Au2In3 in P-3m1 | PET-MAD-S 1.6 (machine-learned potential) | elastic constant C11: 72.58 GPa | elastic constant C12: 46.98 GPa | elastic constant C13: 47.81 GPa | elastic constant C33: 66.54 GPa | elastic constant C44: 0.80 GPa | highest Γ-point phonon frequency of the simulation cell: 125.2 cm^-1
TiZrTa2Ge2 in I4mm | PET-MAD-S 1.6 (machine-learned potential) | elastic constant C11: 157.9 GPa | elastic constant C12: 161.2 GPa | elastic constant C13: 67.74 GPa | elastic constant C33: 287.7 GPa | elastic constant C44: 60.01 GPa | highest Γ-point phonon frequency of the simulation cell: 252.3 cm^-1
SrHgBi in P63mc | PET-MAD-S 1.6 (machine-learned potential) (remark: doubtful: it relaxed to a cell whose proportions differ from the given one's by over 8%) | elastic constant C11: 44.47 GPa | elastic constant C12: 57.18 GPa | elastic constant C13: 16.85 GPa | elastic constant C33: 37.55 GPa | elastic constant C44: 13.13 GPa | highest Γ-point phonon frequency of the simulation cell: 107.9 cm^-1
MgLa2C2 in I4/mmm | PET-OMAD-S (machine-learned potential) | elastic constant C11: 87.94 GPa | elastic constant C12: 91.00 GPa | elastic constant C13: 32.65 GPa | elastic constant C33: 113.5 GPa | elastic constant C44: 13.17 GPa | highest Γ-point phonon frequency of the simulation cell: 486.5 cm^-1
SrMg2As2 in I4/mmm | PET-MAD-S 1.6 (machine-learned potential) | elastic constant C11: 109.3 GPa | elastic constant C12: 13.49 GPa | elastic constant C13: 17.77 GPa | elastic constant C33: 87.80 GPa | elastic constant C44: -1.47 GPa | highest Γ-point phonon frequency of the simulation cell: 325.1 cm^-1
Pb3SnO in Pm-3m | SevenNet-0 (machine-learned potential) | elastic constant C11: 69.93 GPa | elastic constant C12: 34.94 GPa | elastic constant C44: -2.48 GPa | highest Γ-point phonon frequency of the simulation cell: 50.57 cm^-1
FeCo2Ir2ZnGa2 in P4/mmm, (2+2) SL | DFT (PBEsol) | elastic constant C11: 378.7 GPa | elastic constant C12: 122.2 GPa | elastic constant C13: 179.8 GPa | elastic constant C33: 320.3 GPa | elastic constant C44: 129.4 GPa | Poisson's ratio (Hill): 0.307
V2CrAl in P42/mmc | PET-OMat-S (machine-learned potential) | elastic constant C11: 119.3 GPa | elastic constant C12: 203.8 GPa | elastic constant C13: 106.8 GPa | elastic constant C33: 283.3 GPa | elastic constant C44: 50.05 GPa | highest Γ-point phonon frequency of the simulation cell: 382.0 cm^-1
LaZnGa2Ge in I4mm | PET-OMat-S (machine-learned potential) | elastic constant C11: 60.73 GPa | elastic constant C12: 68.31 GPa | elastic constant C13: 54.72 GPa | elastic constant C33: 88.64 GPa | elastic constant C44: 25.06 GPa | highest Γ-point phonon frequency of the simulation cell: 216.4 cm^-1
AISe (AgInSe2) in R-3m | DFT (r2SCAN) | elastic constant C11: 110.6 GPa | elastic constant C12: 48.89 GPa | elastic constant C13: 47.62 GPa | elastic constant C33: 89.95 GPa | elastic constant C44: -32.12 GPa